DFT results

Vacancy-assisted yttrium migration in IrAl in Pm-3m (occupying the Ir lattice site, associated with a missing Ir atom) was studied in optB86b-vdW on r2SCAN geometries (remark: not checked against measurements; an upper bound; activation energies built on it missed their lab check), where its migration barrier (in all three dimensions) equals 3.85 eV and its top of the highest hop in which the guest moves (above the lowest guest-vacancy pair) equals 1.44 eV. An O atom (bonded to 4 In; 3.45 Å from the defect) at an O vacancy (charge +2; the missing O was bonded to 4 In; nearest metals In at 2.1 Å, In at 2.4 Å, In at 2.6 Å, In at 3.1 Å and In at 3.1 Å) in amorphous In-Zn-O with In:Zn = 5:1 was studied in HSE06 on r2SCAN geometries (remark: such values missed their lab check; a learned potential made the glass), where its quadrupole coupling C_Q of ¹⁷O equals -3.11 MHz. Within r2SCAN, the Σ83 (735)[11-2] symmetric tilt grain boundary in rock-salt ZrN (remark: not checked against measurements) is found to have a grain boundary energy of 2.324 J/m² and an excess volume per area of 0.58 Å. Within HSE06 on r2SCAN geometries, an O atom (bonded to 3 Ga; 2.08 Å from the defect) at an O vacancy (charge 0; the missing O was bonded to 3 Ga; nearest metals Ga at 1.6 Å, Ga at 1.7 Å, Ga at 2.1 Å, Zn at 2.8 Å and Ga at 3.0 Å) in amorphous Ga-Zn oxide (Ga:Zn = 5:1) (remark: such values missed their lab check; a learned potential made the glass) is found to have a quadrupole coupling C_Q of ¹⁷O of 5.24 MHz.